Calculated properties

compound  case  functional  remark  result
Si(111), with one H on each top Si atom  etch step (*Si)2SiCl2 → the surface without it + SiCl2(g) (SiCl2 leaving; once the site has reacted with 1 HCl), 1.15 nm² cell  transition-state theory on RPBE//r2SCAN+rVV10  r2SCAN+rVV10 missed its lab check on barriers; the products lie above the transition state; the saddle may be that of another motion  log10 of the first-order rate constant k (s⁻¹) for crossing the barrier at 25 °C -16.7; log10 of the first-order rate constant k (s⁻¹) for crossing the barrier at 250 °C -3.0; log10 of the first-order rate constant k (s⁻¹) for crossing the barrier at 600 °C 4.4
hydroxylated β-Ga2O3(010), with 5.8 terminal OH and 5.8 bridging OH per nm²  reaction (O)2GaMe* + H2O → (O)2Ga(OH)* + CH4 (co-reactant's ligand exchange; following O-H* + GaMe3 → O-GaMe2* + CH4 and then O-H* + O-GaMe2* → (O)2GaMe* + CH4; the grafted Ga is bonded to two O and two OH of the surface), 1.37 nm² cell  transition-state theory on ωB97M-V//r2SCAN+rVV10  r2SCAN+rVV10 missed its lab check on barriers; a higher saddle may lie on the way; a lower path may exist; the barrier may be largely the molecule's release from another site  log10 of the rate constant in s⁻¹ from the adsorbed state at 400 °C 1.4
α-cristobalite SiO2(101) with 4.9 NH2 per nm²  reaction N-H* + InMe3 → N-InMe2* + CH4 (first ligand exchange), 1.63 nm² cell  transition-state theory on HSE06-D3(BJ)//r2SCAN+rVV10 with a CCSD(T) cluster correction  r2SCAN+rVV10 missed its lab check on barriers; the surface is metastable, as it has a lower form  log10 of the rate constant (s⁻¹) for reaction from the adsorbed state at 100 °C -6.1; log10 of the rate constant (s⁻¹) for reaction from the adsorbed state at 200 °C -2.1; log10 of the rate constant (s⁻¹) for reaction from the adsorbed state at 300 °C 0.5; log10 of the rate constant (s⁻¹) for reaction from the adsorbed state at 400 °C 2.3
clean AlN(10-10)  reaction N2H4(g) → N2H3* + H* (dissociative adsorption; N2H3 goes to the Al atom and H to the N atom) at two bonded surface atoms (bare Al and bare N), 1.23 nm² cell  transition-state theory on ωB97M-V//r2SCAN+rVV10  r2SCAN+rVV10 missed its lab check on barriers  log10 of the rate constant in s⁻¹ from the adsorbed state at 1100 °C 11.4; log10 of the rate constant in s⁻¹ from the adsorbed state at 1350 °C 11.7; log10 of the rate constant in s⁻¹ from the adsorbed state at 1600 °C 11.9
clean Ge(001) 2×1  reaction Sn (second layer) + Ge (top layer) → Sn (top layer) + Ge (second layer) (direct exchange between the top two layers; the two bonded atoms swap places directly, with no adatom or vacancy to help), surface cell area 2.56 nm²  transition-state theory on RPBE//r2SCAN+rVV10  not checked against measurements; a bare dimer is flat rather than buckled in some state; a structure isn't fully relaxed; its electronic state is in doubt  base-10 logarithm of the barrier-crossing rate constant in s⁻¹ at 300 °C 4.9; base-10 logarithm of the barrier-crossing rate constant in s⁻¹ at 400 °C 6.2; base-10 logarithm of the barrier-crossing rate constant in s⁻¹ at 500 °C 7.1
otherwise H-covered Ge(110)  reaction H2Se(g) → SeH* + H* (dissociative adsorption) at two bonded surface atoms (bare Ge and bare Ge), 1.36 nm² cell  transition-state theory on r2SCAN+rVV10  this method missed its lab check on barriers  log10 of the rate constant in s⁻¹ from the adsorbed state at 300 °C 11.2; log10 of the rate constant in s⁻¹ from the adsorbed state at 400 °C 11.4; log10 of the rate constant in s⁻¹ from the adsorbed state at 500 °C 11.5
otherwise H-covered Si(001)-2×1 with rebonded SB steps  reaction PH3(g) → PH2* + H* (dissociative adsorption) at two neighbouring rebonded atoms at a step's foot (bare Ge and bare Ge), 4.73 nm² cell  transition-state theory on HSE06-D3(BJ)//r2SCAN+rVV10  r2SCAN+rVV10 missed its lab check on barriers  log10 of the rate constant in s⁻¹ from the adsorbed state at 400 °C 10.8; log10 of the rate constant in s⁻¹ from the adsorbed state at 600 °C 11.1; log10 of the rate constant in s⁻¹ from the adsorbed state at 800 °C 11.3; log10 of the rate constant in s⁻¹ from the adsorbed state at 1000 °C 11.5
β-Si3N4(0001) with 6.0 NH2 and 6.0 NH per nm²  etch step (*N)2(*NH)Zr(NH2) + HCl(g) → (*N)2(*NH)ZrCl + NH3(g) (HCl replacing NH2; Zr in place of the reacting Si atom; the site also has a dative bond to *NH), 1.50 nm² cell  transition-state theory on r2SCAN+rVV10  this method missed its lab check on barriers; a barrierless path may exist; a higher saddle may lie on the way; the products lie above the transition state; the saddle covers only a later part of the step; the saddle may be that of another motion  log10(k/s⁻¹) for barrier crossing from the start of the reaction path at 25 °C 7.2; log10(k/s⁻¹) for barrier crossing from the start of the reaction path at 250 °C 9.6; log10(k/s⁻¹) for barrier crossing from the start of the reaction path at 600 °C 10.9
CaF<sub>2</sub> (111) surface  ligand transfer F* + HBr → Br* + HF, which hands Br to a top Ca atom (originally bonded to 7 F), surface unit cell of 1.52 nm²  transition-state theory on HSE06-D3(BJ)//r2SCAN+rVV10  r2SCAN+rVV10 missed its lab check on barriers; a barrierless path may exist; a higher saddle may lie on the way; the products lie above the transition state; the saddle covers only a later part of the step  log10 of the rate constant of crossing the barrier in s⁻¹ from the start of the path, 150 °C 11.3; log10 of the rate constant of crossing the barrier in s⁻¹ from the start of the path, 250 °C 11.5; log10 of the rate constant of crossing the barrier in s⁻¹ from the start of the path, 350 °C 11.7